Simulation summary

PBEsol run on 2×1-reconstructed (100) face of silicon with each row consisting of identically oriented NH2–Si–Si–H dimers, band of the bend of NH bonded to Mo and Si (the lower in wavenumber of 2 such; one mode per cell) at the reacting site after the step N-H* + MoO2Cl2 → N-MoO2Cl* + HCl, 1.2 nm² cell (remark: not checked against measurements; the product may have lower forms; rough, from few k-points) finished: absolute IR intensity A per cell (E ∥ surface, both directions summed) = 81 km/mol
rev-vdW-DF2 run on amorphous SiO2 surface with 4.1 OH groups per nm², band of the antisymmetric Si-O stretch of O bonded to two Si (the higher in wavenumber of 2 such; one mode per cell) at the reacting site after the step O-H* + O-SiH3* → (O)2SiH2* + H2 (earlier: SiH3(NiPr2) binds at O-H and loses NiPr2 as HNiPr2), 1.5 nm² cell (remark: not checked against measurements; one small patch, and a learned potential made the glass; the product may have lower forms) finished: infrared intensity per cell for polarization perpendicular to the surface = 160 km/mol